Calculated properties

formula & space group & system & theory & result \\
\hline
Cu2FeAlO4 (copper iron aluminum oxide) & No. 164 & (11-20) surface plane, 5.6 Å film & hybrid DFT (HSE06) & CBM depth below vacuum 3.74 eV \\
La3ScLu4S12 & Pm & - & DFT (r2SCAN) & ρ_calc 5.434 g/cm3; mean nearest-neighbor separation 2.663 Å; lattice constant a 6.627 Å; lattice parameter b 9.855 Å; lattice constant c 7.235 Å; ∠(a, c) of the conventional cell 90.67 ° \\